First-principles data

An F atom (in C5HF6O2; bonded to C; one of 6 alike) of reacted hexafluoroacetylacetone (enol) (split into C5HF6O2 (on Ti) and H (on O)) on clean rutile TiO₂(110) (coverage 0.87 per nm²) was studied in HSE06 ΔSCF on r²SCAN+rVV10 geometries (remark: not checked against measurements; other products may be lower), where its F 1s binding energy shift with respect to F bonded to C in Hhfac vapor, average of 6 like atoms equals -0.81 eV.
Within HSE06 ΔSCF on r²SCAN geometries, fluorine substituting for oxygen adjacent to lanthanum substituting for zirconium in baddeleyite (ZrO₂) (charge 0, on the O site with 3 Zr at 2.05 to 2.16 Å, atom: F with 2 Zr at 2.19 Å, 1 La at 2.46 Å and 6 O at 2.65 to 2.78 Å, part of the defect) (remark: such values missed their lab check, which had only other elements) is found to have a F 1s core-level shift with respect to F_O in the +1 charge state of -0.48 eV.